Calculated properties

Task: estimate the HSE06@PBE result for the (001) surface of rock-salt LiBr [Fm-3m] (8.3 Å film).
Answer: calculated smallest direct gap 6.022 eV
When bulk LiBr (NaCl structure, Fm-3m) is measured, the band gap is 7.95 eV.

Task: estimate the DFT-PBE result for the (1 1 1) face of vacancy-ordered double perovskite TiRb2Cl6 [Fm-3m] (film 17.7 angstroms in thickness).
Answer: surface energy 0.1 J/m2

Task: estimate the DFT-r2SCAN result for neutral O in an interstitial position in NiAs-type CuSn (supercell of 32 atoms, under copper-rich conditions) (remark: doubtful: it includes the strain energy of another functional's geometry).
Answer: formation energy -0.4 eV

Task: estimate the PET-MAD-S 1.6 (machine-learned potential) result for Sc4YN5 [I4/m] (remark: without LO-TO splitting).
Answer: highest zone-center phonon 568 cm-1

Q: What does PET-OMAD-S (machine-learned potential) give for the (0 1 0) face of Si2CGe [Cm] (film 5.2 angstroms in thickness)?
A: The surface energy is 1.3 J/m2.

Task: estimate the SevenNet-l3i5 (machine-learned potential) result for the neutral F vacancy (site 2 of 3) in ordered Na0.6K0.4F [R-3m] (30-atom cell, chemical potentials of the pure elements).
Answer: formation energy 5.0 eV

Task: estimate the SevenNet-l3i5 (machine-learned potential) result for NbHf3N4 [Pm-3m].
Answer: volume 11 Å³/atom

Q: What does DFT-PBE give for a Cd substitutional on Ag in Ag2La [Imma] (on 1 of 16 sublattice sites) (remark: doubtful: it includes the strain energy of another functional's geometry)?
A: The substitution energy is -0.1 eV.

Q: What does DFT-PBEsol give for a Cl substitutional on S in pyrite-type CuS2 (on 1 of 16 sublattice sites)?
A: The lattice constant a is 5.738 Å, the mean distance from the doped site to its nearest neighbour is 2.136 Å and the change in volume per atom is 0.936 %.

Task: estimate the LAK result for ordered Hf0.5Zr0.5Ge0.5Si0.5O4 [I-4] (remark: doubtful: it includes the strain energy of another functional's geometry).
Answer: energy of mixing from Hf2GeSiO8 and Zr2GeSiO8 in the I-4 structure 1.079 meV/atom

Task: estimate the DFT-PBEsol result for Ga2AgHf [P4/mmm].
Answer: density of states within about 0.4 eV of the Fermi level 0.345 states/eV per atom

Task: estimate the vdW-DF-C09 result for a (001) thin film of Cu3Ni2 (~12 Å slab cut parallel to the {110} planes of the cubic parent structure) (remark: doubtful).
Answer: density of states within about 0.2 eV of the Fermi level 0.872 states/eV per atom

Task: estimate the revPBE result for PtIrSi2 [Pmn21].
Answer: density of states within about 0.4 eV of the Fermi level 0.150 states/eV per atom

Q: What does DFT (LDA) give for tetragonal LaVO4 [I41/amd] (remark: doubtful: it includes the strain energy of another functional's geometry)?
A: The formation energy is -3.3 eV/atom.

Q: What does DFT-r2SCAN give for a neutral Br vacancy in CsKPdBr4 [Pmmm] (28-atom cell)?
A: The calculated widest gap near the Fermi level is 1.665 eV and the calculated gap between filled and empty levels is 0.680 eV.

Task: estimate the rev-vdW-DF2 result for the neutral Ta vacancy in TaGe2 [P3212] (supercell of 27 atoms, under tantalum-rich conditions) (remark: doubtful: it includes the strain energy of another functional's geometry).
Answer: formation energy 1.9 eV

Task: estimate the revTPSS result for the neutral Sb vacancy (site 2 of 2) in a sheet of GeSb2STe3 (28-atom cell, chemical potentials of the pure elements) (remark: doubtful: it includes the strain energy of another functional's geometry).
Answer: formation energy 1.7 eV

Task: estimate the DFT-PBE result for neutral H in an interstitial position in ordered Ga0.5Sc0.5N [P-4m2] (32-atom cell, chemical potentials of the pure elements).
Answer: formation energy 1.4 eV

Task: estimate the DFT-PBE result for AlCo3Fe2 [P4/mmm].
Answer: lattice constant a 2.854 Å, lattice constant c 8.531 Å, density 7.538 g/cm³, mean distance to the nearest neighbour 2.453 Å and mean distance from Al to its 8 nearest neighbours 2.502 Å

Task: estimate the DFT (LDA) result for WSnNb2S4Se4 [Pmm2].
Answer: density of states within about 0.4 eV of the Fermi level 0.457 states/eV per atom

Q: What does DFT-PBEsol give for fluorite-type In2Pt?
A: The density of states within about 0.2 eV of the Fermi level is 0.376 states/eV per atom and the mean Fermi velocity is 11.41 10⁵ m/s.

Q: What does optB88-vdW give for ordered Hf1.5Ti1.5CN2 [Cm]?
A: The density of states within about 0.4 eV of the Fermi level is 0.308 states/eV per atom.

Task: estimate the PBEsol+D3(BJ) result for InGaS2 [R3m].
Answer: calculated widest gap near the Fermi level 0.839 eV and calculated gap between filled and empty levels 0.839 eV

Q: What does AM05 give for the (110) surface of Cu [Fm-3m] (5.1 Å film) (remark: doubtful)?
A: The density of states within about 0.2 eV of the Fermi level is 0.383 states/eV per atom.